Computed values

At the PET-OMat-S (machine-learned potential) level, CaY5Se6 (C2/m) shows a lowest optical phonon frequency at Γ (imaginary shown as negative) of 49.87 1/cm. At the SevenNet-0 (machine-learned potential) level, Sc6AsS5 (C2/m) shows a lowest optical phonon frequency at Γ (imaginary shown as negative) of 95.52 1/cm. At the WC level, Na5HCl4 (I4/mmm) shows a lowest optical phonon frequency at Γ (imaginary shown as negative) of 23.76 1/cm. At the PBEsol level, CoPtNi5 (R3m) shows a lowest optical phonon frequency at Γ (imaginary shown as negative) of 54.32 1/cm.